Simulation summary

[r²SCAN+rVV10] polar orthorhombic (Pca21) ZrO2 with Ca on 3.12% of the cation sites and compensating vacancies on 1.56% of the O sites, clamped to the polar phase's (111) plane at -1% biaxial strain, in its own lowest orientation, one quasi-random Zr31CaO63 cell: average Bader charge of Ca = 1.58 e, average Bader charge of Zr = 2.69 e, average Bader charge of O = -1.35 e